DFT results

Compound & Case & Functional & Remark & E$_{rel}$ of the parent crystal (reference: bulk monoclinic P21/c) [meV per cation] \\
\hline
unsupported 8-cation-layer HfO$_2$ (100) slab cleaved from the tetragonal P42/nmc phase & 3 O removed from each face of the 37 Å² slab cell with 2 F added for each one, indexed using cell edges of 3.6, 3.6 and 5.2 Å & PBEsol on r²SCAN+rVV10 geometries & not checked against measurements & 134.8 \\
slab model of the orthorhombic Pbcn ZrO$_2$ (111) surface (free-standing, 5 cation layers) & 2 O removed from each face of the 48 Å² slab cell with 2 F added for each one, indexed using cell edges of 5.0, 5.6 and 5.2 Å & LDA on r²SCAN+rVV10 geometries & not checked against measurements & 198.1 \\